Relaxed structures from a DFT study of interstitial O near the interface of Hf0.5Zr0.5O2/SiO2 on Si(001)

They can include metastable forms and reference structures, such as a clean host or a free molecule. Learned potentials proposed many of the starting structures, and made any amorphous part.

A periodic cell (H8Hf34O261Si244Zr32, charge -2), relaxed in HSE06:
579
Lattice="10.8885 10.8885 0 -10.8885 10.8885 0 1.0861 -0.355 38.0228" pbc="T T T"
O -2.561 8.111 0.242
O -8.028 13.616 0.183
O 2.863 13.611 0.187
O -2.559 19.005 0.231
Si -1.415 9.26 0.277
Si -6.848 14.737 0.285
Si 4.041 14.735 0.293
Si -1.413 20.154 0.254
Si 1.604 1.724 0.423
Si 2.015 7.049 0.383
Si -6.763 9.404 0.446
Si 4.115 9.391 0.444
Si 1.604 12.61 0.43
Si 2.027 17.948 0.352
Si -3.68 6.967 0.501
Si -3.674 17.859 0.494
Si -1.704 3.57 0.628
Si -3.373 12.679 0.578
Si 7.511 12.68 0.584
Si -1.702 14.458 0.628
Si 0.257 19.032 1.536
Si 0.252 8.141 1.559
Si -8.051 10.948 1.638
Si 2.836 10.941 1.639
Si 3.036 5.456 1.725
Si -2.399 10.901 1.724
Si 8.493 10.9 1.717
Si -5.208 13.667 1.663
Si 5.679 13.667 1.671
Si 3.03 16.352 1.712
Si -2.574 5.381 1.811
Si -5.244 8.19 1.758
Si 5.646 8.187 1.754
Si -2.572 16.272 1.807
Si 0.108 2.756 1.862
Si 0.108 13.645 1.866
Si -1.097 6.79 3.005
Si -9.356 9.529 3
Si 1.533 9.529 3.009
Si -6.609 12.272 2.99
Si 4.278 12.267 2.991
Si -1.091 17.684 2.993
Si 1.566 4.155 3.073
Si -6.546 6.798 3.128
Si 4.348 6.798 3.133
Si -3.847 9.569 3.057
Si 7.043 9.569 3.051
Si 1.567 15.048 3.068
Si -1.101 1.289 3.197
Si -3.96 4.105 3.168
Si -1.101 12.178 3.201
Si -3.959 14.995 3.163
Si -2.537 2.704 4.442
Si 0.217 5.484 4.447
Si -7.974 8.188 4.389
Si -2.478 8.162 4.379
Si 2.917 8.187 4.393
Si -5.254 10.914 4.391
Si 5.636 10.912 4.389
Si -7.956 13.629 4.388
Si -2.537 13.595 4.442
Si 2.931 13.63 4.383
Si 0.217 16.376 4.441
Si -2.476 19.05 4.372
Si -5.246 5.466 4.54
Si -10.629 10.83 4.498
Si 0.26 10.833 4.503
Si -5.241 16.353 4.543
Si -1.155 4.089 5.777
Si 4.254 4.083 5.812
Si -3.832 6.833 5.808
Si 1.569 6.843 5.786
Si -6.602 9.541 5.764
Si -1.15 9.495 5.803
Si 4.289 9.543 5.766
Si -9.282 12.256 5.791
Si -3.904 12.251 5.786
Si 1.608 12.26 5.791
Si 6.983 12.25 5.786
Si -1.153 14.98 5.775
Si 4.252 14.969 5.809
Si -3.827 17.723 5.807
Si 1.57 17.731 5.783
Si -1.15 20.383 5.8
Si 0.211 2.724 7.135
Si 2.91 5.473 7.144
Si -5.228 8.188 7.141
Si 5.663 8.19 7.141
Si -2.524 10.884 7.12
Si 8.363 10.884 7.118
Si -5.25 13.616 7.146
Si 0.214 13.616 7.136
Si 5.636 13.616 7.145
Si 2.909 16.359 7.141
Si -2.498 5.445 7.169
Si 0.208 8.156 7.173
Si -7.937 10.903 7.163
Si 2.953 10.906 7.165
Si -2.494 16.335 7.167
Si 0.208 19.043 7.169
Si -1.176 1.36 8.48
Si -3.893 4.08 8.503
Si 1.556 4.113 8.492
Si -6.596 6.808 8.495
Si -1.148 6.804 8.541
Si 4.294 6.813 8.497
Si -9.318 9.526 8.502
Si -3.863 9.544 8.505
Si 1.571 9.531 8.505
Si 7.025 9.549 8.506
Si -1.171 12.25 8.48
Si -6.576 12.264 8.527
Si 4.311 12.268 8.532
Si -3.888 14.97 8.501
Si 1.56 15.002 8.495
Si -1.143 17.692 8.541
Si 2.948 2.781 9.837
Si 0.168 10.87 9.838
Si 11.054 10.865 9.831
Si 2.949 13.672 9.847
Si -5.246 5.443 9.869
Si 0.204 5.438 9.89
Si 5.647 5.446 9.863
Si -7.939 8.178 9.864
Si -2.526 8.174 9.883
Si 2.951 8.186 9.867
Si 8.366 8.178 9.878
Si -5.197 10.908 9.874
Si 5.69 10.913 9.878
Si -2.541 13.594 9.86
Si 8.341 13.592 9.862
Si 0.209 16.326 9.893
Si 1.558 1.377 11.074
Si 1.556 12.271 11.088
Si -1.212 4.082 11.202
Si -3.906 6.814 11.225
Si 1.58 6.82 11.218
Si 6.987 6.82 11.218
Si -6.537 9.531 11.204
Si 4.351 9.541 11.213
Si -1.204 14.969 11.205
Si 1.583 17.707 11.224
Si 4.31 4.104 11.266
Si -1.187 9.538 11.268
Si 9.702 9.537 11.268
Si -3.865 12.244 11.29
Si 7.018 12.247 11.3
Si 4.31 14.993 11.283
Si 0.166 2.648 12.433
Si -7.926 10.972 12.404
Si 2.963 10.983 12.422
Si 0.167 13.541 12.454
Si -2.563 5.458 12.581
Si 2.96 5.514 12.602
Si -5.213 8.176 12.641
Si 0.212 8.17 12.58
Si 5.682 8.18 12.637
Si -2.554 16.356 12.57
Si 2.959 16.406 12.62
Si 0.216 19.06 12.581
Si -2.562 10.847 12.704
Si 8.324 10.844 12.704
Si -5.221 13.617 12.652
Si 5.666 13.619 12.677
Si 1.524 4.041 13.699
Si -9.226 9.604 13.745
Si 1.659 9.601 13.746
Si 1.523 14.939 13.726
Si -1.169 6.813 13.929
Si -6.616 12.203 13.929
Si -1.115 12.205 13.946
Si 9.779 12.206 13.929
Si -1.162 17.703 13.931
Si 4.25 6.918 14.043
Si 4.264 12.216 13.963
Si -3.89 15.019 14.007
Si 6.998 15.016 14.043
Si -6.641 6.924 14.063
Si -3.889 9.474 14.155
Si 7.003 9.472 14.162
Si 2.613 2.522 15.066
Si 0.04 5.177 15.061
Si 2.597 13.424 15.11
Si 0.03 16.069 15.087
Si 0.554 0.179 15.166
Si -2.175 2.961 15.19
Si -7.617 8.783 15.226
Si 3.276 8.768 15.211
Si -5.794 10.405 15.232
Si 5.092 10.397 15.236
Si 0.553 11.058 15.178
Si -2.194 13.864 15.181
Si 5.841 5.76 15.319
Si -5.054 5.769 15.351
Si -2.652 7.84 15.475
Si 8.243 7.83 15.479
O 1.555 1.394 15.584
O -1.053 4.077 15.646
O 1.545 12.278 15.591
O -1.076 14.975 15.646
O -3.836 6.765 15.779
O 7.053 6.757 15.755
H 0.833 5.801 16.14
H 0.792 16.68 16.196
O 3.026 3.338 16.4
O -2.793 13.128 16.497
O 8.163 13.08 16.516
O 2.944 14.236 16.465
O 0.344 10.242 16.58
H -5.511 10.836 16.629
H 5.373 10.808 16.64
O 0.315 21.138 16.563
O 5.106 5.394 16.716
O 2.499 8.627 16.672
O 2.491 19.558 16.688
O 5.088 16.309 16.753
O -1.962 8.108 16.939
O -1.965 18.947 16.954
Si 1.318 9.349 17.549
Si 1.285 20.259 17.55
O 6.458 14.455 17.857
Si 2.558 3.394 17.952
O -0.851 5.929 17.959
Si -3.068 13.618 18.021
Si 7.84 13.627 18.01
Si 2.527 14.274 18.036
O -4.441 14.473 17.964
O 1.041 3.996 18.062
O -0.856 16.802 18.097
Si 5.28 4.679 18.153
Si -1.091 7.514 18.195
O 0.354 8.241 18.214
O 1.031 14.899 18.229
Si 5.29 15.532 18.156
Si -1.1 18.394 18.234
O 0.34 19.134 18.213
O -1.688 3.507 18.47
O -8.259 12.797 18.546
O -1.696 14.354 18.487
O 3.787 4.227 18.623
Si -0.407 4.517 18.643
O 2.596 12.781 18.614
O 2.046 10.23 18.687
O -8.93 10.276 18.701
O 3.811 15.072 18.658
Si -0.448 15.379 18.797
O -3.473 12.347 18.894
O 7.43 12.433 18.983
O -4.97 5.544 19.336
O 5.858 5.649 19.306
Si -8.836 11.668 19.538
O -1.869 7.74 19.612
Si 2.059 11.601 19.568
O -1.888 18.705 19.63
O 0.543 1.267 19.903
O 0.533 11.966 19.944
O -4.306 10.074 19.957
O 6.617 10.134 19.976
O -0.195 4.76 20.208
Si -3.41 11.416 20.205
Si 7.501 11.474 20.274
O -1.827 11.066 20.362
O 9.097 11.174 20.443
O -0.343 15.557 20.373
Si -4.57 16.17 20.827
Si -4.534 5.202 20.867
O -7.952 11.532 20.866
O 2.93 11.491 20.91
O -3.149 15.474 21.048
Si -0.53 1.05 21.07
O -3.087 4.548 21.114
Si -0.593 11.814 21.067
Si -1.654 7.996 21.214
Si -1.703 18.906 21.239
Hf 5.965 8.862 21.325
Hf -4.872 8.818 21.352
O -5.644 15.11 21.45
O -4.536 6.678 21.541
O 6.334 6.755 21.513
O -0.432 8.9 21.531
O 5.256 15.067 21.512
O -3.818 12.149 21.567
O -0.511 19.843 21.607
O 3.256 5.82 21.712
O 7.055 12.149 21.656
O 3.271 16.696 21.739
O -0.902 13.226 21.821
O -0.88 2.437 21.893
Zr -1.181 4.498 21.851
O -6.73 8.289 21.907
O 4.119 8.296 21.924
O -2.987 8.575 22.018
O 7.846 8.654 22.031
Zr -1.396 15.22 22.002
O -1.564 6.592 22.075
O -1.636 17.506 22.077
O 2.832 3.214 22.196
Si 3.876 4.426 22.24
O 2.811 14.097 22.234
O 1.573 18.621 22.198
O 1.535 7.686 22.264
Si 3.873 15.299 22.29
Si 3.015 7.234 22.437
O -0.123 11.082 22.436
O 10.998 11.197 22.359
Si 3.044 18.131 22.429
O 5.427 10.305 22.618
O -5.291 10.238 22.681
Hf -7.765 12.002 22.796
Hf 3.043 11.979 22.834
Zr 0.717 20.176 23.133
O 0.38 4.819 23.178
Zr 0.664 9.249 23.199
O 0.261 15.687 23.211
O -8.272 10.024 23.257
O 2.559 10.002 23.286
Zr -3.294 6.674 23.377
Zr 7.574 6.813 23.398
Hf -4.132 11.834 23.507
Hf 6.552 11.81 23.555
O 1.415 12.715 23.63
O -6.028 12.798 23.569
O 4.832 12.853 23.607
O 1.553 1.878 23.727
O -2.541 13.562 23.668
O -4.486 16.063 23.803
O 3.834 4.643 23.893
O -4.433 5.056 23.881
O 3.807 15.514 23.933
Hf -0.472 1.599 23.974
O -2.04 4.89 23.968
Hf -0.721 12.347 24.007
O 8.391 12.913 24.032
O -2.106 16.05 24.029
O 3.354 7.25 24.103
O -4.99 7.659 24.111
O 5.854 7.735 24.118
O 3.367 18.149 24.094
Hf 1.843 3.872 24.209
Zr -6.436 9.281 24.196
Zr 4.41 9.274 24.17
Hf 1.722 14.699 24.168
O -2.463 11.206 24.52
Zr -0.449 17.047 24.743
O 0.617 18.822 24.708
Zr -0.458 6.031 24.807
O -2.147 7.423 24.84
O 0.576 7.846 24.767
O 10.639 10.696 24.788
O -2.143 18.529 24.842
O 6.218 10.249 24.938
O 0.1 10.648 24.852
Hf 5.012 6.015 25.032
Zr -3.434 14.74 25.039
Hf 5.032 16.861 25.04
O -4.885 10.287 25.108
O -7.304 11.288 25.114
O 3.665 11.252 25.124
Zr 7.495 14.554 25.088
O 0.095 3.117 25.3
O 0.052 13.897 25.296
O 1.408 5.506 25.496
O 6.547 12.649 25.545
O -4.267 12.781 25.454
O 1.361 16.421 25.455
Zr -6.34 13.141 25.675
Zr 4.502 13.156 25.732
O 2.692 3.06 25.914
O 2.644 13.914 25.887
O -5.361 15.022 25.985
O 5.56 14.954 26.002
Hf 2.157 7.339 26.097
O -7.201 8.824 26.093
O 3.73 8.807 26.083
Hf 2.156 18.262 26.065
O 6.745 6.312 26.329
O -4.173 6.296 26.39
Zr -3.537 10.799 26.394
O 3.77 6.105 26.593
O -1.947 9.566 26.551
O 8.627 9.83 26.597
O -1.103 16.96 26.627
O 3.745 16.974 26.561
O -1.055 5.992 26.69
Hf 8.312 7.656 26.831
Hf -0.182 10.451 26.814
Hf 10.553 10.491 26.834
Zr 6.839 10.704 26.796
Hf -2.52 7.583 26.88
O 1.268 20.056 26.943
O 1.447 0.825 26.954
O -2.91 3.779 26.986
O 1.363 9.115 27.004
Zr 3.095 10.5 27.011
Zr -7.827 10.573 26.957
O -2.924 14.699 26.983
O -0.952 1.516 27.111
O 1.559 11.722 27.061
O -0.985 12.31 27.082
Hf 0.942 2.763 27.188
Hf 0.916 13.64 27.174
O 4.725 11.854 27.385
O -6.356 12.044 27.4
O -4.12 8.933 27.562
O 6.523 8.87 27.618
Zr -4.383 15.857 27.941
Zr -4.379 4.992 27.971
O 1.895 6.855 28.132
O -3.642 12.043 28.067
O 1.885 17.796 28.101
O -0.927 18.853 28.095
O -0.865 7.85 28.215
O 7.269 12.083 28.228
O -0.518 14.82 28.224
O -0.483 3.931 28.286
O 2.253 3.78 28.398
Hf -2.051 13.399 28.393
O 2.243 14.701 28.354
Hf 8.883 13.43 28.453
Zr 3.394 5.478 28.572
O -2.833 6.165 28.643
O 4.909 14.637 28.566
O -5.976 14.668 28.561
Zr 3.375 16.422 28.55
O -2.852 17.095 28.607
Hf -0.924 16.78 28.767
Hf -0.891 5.864 28.878
O -5.675 6.521 28.861
O 5.216 6.484 28.915
O -0.202 10.319 28.945
O 10.608 10.367 28.933
O -8.127 9.741 28.957
O 2.843 9.693 28.991
Zr 0.823 19.441 29.034
Zr 0.863 8.494 29.098
Zr -5.302 12.766 29.152
Hf -5.021 8.485 29.305
Zr 5.61 12.827 29.257
O -3.611 14.329 29.446
O 0.912 1.891 29.475
Hf 5.787 8.389 29.456
O 0.894 12.807 29.47
O 7.299 14.371 29.496
O -5.489 10.542 29.616
O 5.427 10.527 29.717
O -7.137 12.422 29.992
O 3.736 12.427 29.952
Hf 2.362 13.892 30.24
O 0.167 17.845 30.175
Hf 2.369 2.976 30.282
O 0.248 6.903 30.271
O -1.675 12.734 30.29
O -3.486 8.297 30.413
O 9.241 12.772 30.351
O 2.896 16.019 30.43
O 2.913 5.115 30.463
O 7.397 8.254 30.451
Hf -7.26 10.389 30.57
Hf 3.643 10.403 30.616
Zr -0.003 11.387 30.633
Zr 10.887 11.393 30.656
O -1.332 15.521 30.831
O -1.319 4.662 30.864
O -6.375 8.556 30.941
O 4.477 8.53 31.017
O 0.914 9.357 31.002
O 0.886 20.267 30.961
O -5.03 13.383 31.309
O 5.86 13.394 31.339
Zr -2.98 14.119 31.43
Zr 7.934 14.131 31.482
O 1.974 0.863 31.69
O 1.985 11.732 31.686
O 1.085 14.593 31.73
O 1.083 3.708 31.756
Si 7.732 8.435 32.013
Si -3.16 8.453 31.977
Si -0.291 15.386 32.042
Si -0.282 4.51 32.079
O 3.525 14.295 32.122
O 3.524 3.388 32.154
O -3.774 4.944 32.184
Hf 0.286 7.863 32.231
O -3.788 15.828 32.162
Hf 0.285 18.756 32.188
O -1.704 7.89 32.257
O 2.43 18.119 32.286
O -1.698 18.766 32.279
O 2.43 7.223 32.36
O -3.409 9.99 32.399
O 7.484 9.976 32.415
O -0.99 11.026 32.367
O 9.895 11.028 32.389
Zr 2.539 5.192 32.55
Zr 2.528 16.092 32.521
Si -6.036 13.486 32.578
Si 4.834 13.507 32.594
O -3.051 12.631 32.73
O 0.359 16.714 32.684
O 0.356 5.819 32.76
O -4.345 7.619 32.809
O 6.548 7.608 32.847
O -7.655 9.849 32.761
O 3.247 9.854 32.816
O 7.819 12.619 32.753
Hf -6.778 7.978 32.946
Hf 4.093 7.97 33.038
Si -2.459 11.165 33.006
Si 8.425 11.157 33.025
O -6.611 12.018 32.994
O 4.261 12.036 32.994
O 4.777 16.866 33.02
O 4.776 5.974 33.055
Si -8.118 11.369 33.066
Si 2.758 11.371 33.081
O -1.073 3.589 33.194
Si -4.47 5.979 33.168
Si 6.421 5.959 33.174
O -1.05 14.488 33.192
O -5.443 14.2 33.93
O 5.428 14.217 33.942
O 0.317 8.725 34.036
O 0.322 19.605 33.999
O 1.953 0.784 34.397
O 1.938 11.684 34.405
O 2.476 5.235 34.52
O 2.468 16.145 34.486
O -3.672 5.883 34.595
O -2.605 10.978 34.634
O -3.653 16.739 34.59
O 8.274 10.965 34.651
Si -0.872 3.441 34.84
Si -0.862 14.338 34.833
O 3.473 18.558 34.848
O 3.46 7.651 34.922
O 0.65 2.884 35.205
O 0.655 13.783 35.217
O 3.51 2.531 35.446
O -1.244 4.906 35.406
O -1.592 7.463 35.366
O -2.051 13.405 35.372
O 8.833 13.394 35.381
O -1.221 15.801 35.41
O -1.582 18.35 35.35
Si -0.093 19.04 35.433
Si 1.984 1.944 35.532
Si 2.488 6.492 35.529
Si -0.101 8.145 35.461
Si 1.978 12.838 35.544
O 3.504 13.424 35.454
Si -5.756 13.687 35.45
Si 5.126 13.691 35.461
Si 2.51 17.411 35.486
Si -2.382 6.069 35.567
Si -3.045 12.15 35.645
O -4.655 12.48 35.618
O 6.224 12.481 35.614
Si -2.367 16.954 35.561
Si 7.832 12.144 35.654
O 0.982 7.011 35.846
O 1.006 17.925 35.827
O -0.067 9.224 36.714
O -5.442 14.686 36.712
O 5.449 14.686 36.721
O -0.072 20.119 36.69
O 1.897 1.247 37
O 2.905 5.916 37
O 1.896 12.134 37.007
O 2.941 16.834 36.955
O -3.013 6.01 37.069
O -3.005 16.904 37.061
O -2.719 11.688 37.155
O 8.149 11.687 37.166
H -0.133 3.647 37.327
H -5.024 9.628 37.266
H 5.844 9.611 37.257
H -0.127 14.534 37.329
O -6.767 7.928 37.998
O 4.11 7.91 38.009
